Computed values

compound & case & functional & remark & exit energy of the reflected H [eV] & fraction of incident energy retained by the reflected H [%] & angle between the outgoing direction of the reflected H and the surface normal [degrees] & angle between the incident and final velocities of the scattered H [degrees] \\
\hline
clean β-Si₃N₄ (0001) surface after reconstruction & one impact of a neutral 25 eV H atom, along the normal, targeting a point 0.1 Å from the highest Si, on a line 0.10 Å from Si 0.6 Å below the top and 1.66 Å from N at the top, slab at 0 K & r2SCAN molecular dynamics & not checked against measurements; the pseudopotentials make the closest collision's repulsion too low; one trajectory, not a mean & 22.17 & 88.7 & 23 & 157 \\